low-cristobalite SiO2 (101) facet terminated by single silanols at 4.9/nm², O atom (bonded to O and Si of the surface) of reacted atomic O (turned into HO2 (with OH from the slab, on Si)), adsorption density 0.61 nm⁻²; r²SCAN+rVV10 (remark: other products may be lower); bond length O-O (to the surface): 1.46 Å; bond length O-Si (to the surface): 1.66 Å; height above the adsorbate-free surface's top heavy atom: 0.1 Å
amorphous InGaZnO4 quenched at 3 K/ps, Ga atom (bonded to 4 O; 3.12 Å from the defect) at an O vacancy holding one H (charge +1; as H on metal; the missing O was bonded to 2 In and 1 Zn; nearest metals Zn at 2.1 Å, In at 2.1 Å, In at 2.1 Å, Ga at 3.0 Å and Zn at 3.5 Å); r²SCAN (remark: not checked against measurements; a learned potential made the glass; without the cell's charged background, about 0.2 eV higher per unit of positive charge; with the core hole its sign may differ); initial-state Ga 1s binding-energy shift (relative to its element's mean in the defect-free film): 0.42 eV; initial-state Ga 1s binding-energy shift (relative to the same atom without the defect): 0.42 eV